## Be2Br3Cl [Cm]
PBE+D3(BJ) results
compression modulus: 10 GPa

## FeNiAs4 [R-3m], Co substituting for Fe, 1 in 4
PET-OMat-S (machine-learned potential) results
ΔE_sub: -0.30 eV

## aluminum gallium nitride AlGa2N3 [Imm2, #44], (100) face, 7.9 Å film
DFT-PBE results
electron affinity (EA): 3.74 eV

## hafnium titanium tantalum silicide HfTi2TaSi8 [Pm, #6]
DFT-PBEsol results
density of states N(E) averaged over approximately EF ± 0.4 eV: 0.360 states/eV per atom

## β-Y2Si2O7 [C2/m], (110) surface, 16.3 Å film
DFT-PBE results
IP: 6.31 eV

## potassium lithium arsenide K2LiAs [Cmcm, #63]
DFT-r2SCAN results
V/N: 30.3 Å3/atom

## intermetallic FePtNi6 [Fm-3m, #225], cobalt substituting for platinum (Co_Pt), 1 in 4
DFT-PBEsol results
density of states N(E) averaged over approximately EF ± 0.4 eV: 1.178 states/eV per atom
DOS spin polarization near EF: -54.87 %
total spin moment per cell: 28.23 Bohr magnetons
largest local magnetic moment (spin contribution): 2.960 Bohr magnetons

## GeO2 [Pa-3], (001) surface, 9.5 Å film
PBEsol+D3 results
electron affinity (EA): 5.61 eV

## titanium tungsten tantalum carbide TiWTaC3 [P3m1, #156], (11-20) face, 9.2 Å film
DFT-r2SCAN results
density of states N(E) averaged over approximately EF ± 0.2 eV: 0.344 states/eV per atom

## barium strontium titanium oxide BaSrTi2O6 [Fm-3m, #225]
rigid-ion Morse (force field) results
compression modulus: 165 GPa

## Al3As2GaPSb [Pm, #6], cadmium substituting for gallium (Cd_Ga), 1 in 4
DFT-PBEsol results
cell length a: 7.103 angstrom
b lattice parameter: 3.990 angstrom
c-axis lattice parameter: 7.134 angstrom
doped-site bond distance d_avg, averaged over the 4 nearest neighbours: 2.631 angstrom
change in cell volume per atom: 0.696 %

## STe2 [C2, #5]
PBE+D3 results
harmonic mean of the directional hole effective masses: 0.179 m_e